Computed values

* orthorhombic Ta-Nb-Pt compound TaNbPt6 (space group Pmm2, No. 25): r²SCAN DOS within ~0.4 eV of E_F 0.527 states/eV per atom, ΔH_mix relative to TaPt3 (Pmmn) and NbPt3 (Pmmn) -0.111 meV/atom
* WMo2C3 (space group P-62m), N substituting for C, 1 in 18: r2SCAN+D3(BJ)-ATM+SOC DOS within ~0.4 eV of E_F 0.165 states/eV per atom
* Pd3In (space group P63/mmc): HSE06 DOS within ~0.4 eV of E_F 0.412 states/eV per atom
* orthorhombic cobalt gallium germanide (CoGaGe) (space group Pnma, No. 62): AM05 DOS within ~0.4 eV of E_F 0.589 states/eV per atom
* tetragonal titanium selenide (Ti5Se4) (space group I4/m, No. 87): r2SCAN+rVV10 DOS within ~0.4 eV of E_F 0.726 states/eV per atom
* tetragonal Ag-Zn-Al compound Ag9Zn2Al (space group P4/mmm, No. 123): HSE06 DOS within ~0.4 eV of E_F 0.257 states/eV per atom
* rhombohedral Al4In3P4Sb3 (space group R3m, No. 160), neutral interstitial Al (Al_i), cell size N_atoms = 42: HSE06 DOS within ~0.4 eV of E_F 0.142 states/eV per atom
* tetragonal Fe-Co-Pt-Ni compound Fe6Co3Pt2Ni (space group P4mm, No. 99), Cu on the Co site (Cu_Co) (14-fold site), 8.33% Cu-doped: r²SCAN DOS within ~0.4 eV of E_F 0.617 states/eV per atom, electron spin polarization in an energy window around E_F -60.85 %, net spin magnetic moment per cell 100.2 Bohr magnetons, largest local magnetic moment (spin contribution) 3.341 Bohr magnetons
* tetragonal iron gallium silicide (Fe2GaSi) (space group P4/mmm, No. 123): r2SCAN+rVV10 DOS within ~0.4 eV of E_F 0.763 states/eV per atom, largest local magnetic moment (spin contribution) 0.116 Bohr magnetons
* monoclinic tantalum palladium selenide (Ta2PdSe6) (space group C2/m, No. 12), As on the Se site (As_Se) (site 3 of 3), site fraction 1/30: rVV10 DOS within ~0.4 eV of E_F 0.245 states/eV per atom
* Ti$_2$Sn (space group P6$_3$/mmc, hexagonal), Er dopant on a Sn site, 16.7% Er doping: PBEsol (remark: doubtful: the average over energy may be far from the value at the Fermi level itself, and can even change the other way) DOS within ~0.4 eV of E_F 1.296 states/eV per atom
* cubic iron niobium fluoride (FeNbF6) (space group Fm-3m, No. 225), vanadium on the Nb site, site fraction 1/4: LDA DOS within ~0.4 eV of E_F 0.628 states/eV per atom, electron spin polarization in an energy window around E_F -52.38 %, net spin magnetic moment per cell 16.18 Bohr magnetons, largest local magnetic moment (spin contribution) 3.661 Bohr magnetons